Calculated properties

r²SCAN predicts that the (010) face of GdCoSi2 [No. 63] (outermost layer Si, subsurface Gd) has an outward displacement of the outermost Si atoms relative to the slab centre of -0.29 Å.
r²SCAN gives the (001) face of LaNiSi2 [No. 63] (outermost layer LaNiSi2, subsurface LaNiSi2) an outward displacement of the outermost La atoms relative to the slab centre of 0.09 Å, an outward displacement of the outermost Ni atoms relative to the slab centre of -0.10 Å and an outward displacement of the outermost Si atoms relative to the slab centre of -0.03 Å.
r²SCAN predicts that the (101) face of Zn2SnSiAs4 [No. 121] (outermost layer a half-occupied layer of Sn, subsurface As) has an outward displacement of the outermost Sn atoms relative to the slab centre of -0.54 Å.
r²SCAN gives the (100) surface of HfZr4TiSi4 [P4/m] (ending in half a plane of Hf over Si) an outward displacement of the outermost Hf atoms relative to the slab centre of -0.14 Å.